{"compound": "clean TiN(100) after substituting O for N at 1.4 nm⁻²", "system": "recoil ejection of Ti from the surface, 0 K, 0.71 nm² cell, one trajectory: Ti kicked outward along the normal with 8.854 eV, 4 Ti-N and 1 Ti-O bonds to the surface, 0.20 Å below the topmost atom", "method": "r²SCAN molecular dynamics", "maximum attractive force on the departing Ti atom [eV/Å]": 3.99, "Ti rise at F_max [angstrom]": 1.42, "emission angle with respect to the normal at the moment the titanium escapes the surface [degrees]": 22, "parallel kinetic energy E∥ of Ti on clearing the surface [eV]": 0.09, "kinetic energy in the slab upon escape of the titanium atom [eV]": 0.44, "maximum atomic displacement in the slab as the Ti atom clears the surface [angstrom]": 0.16}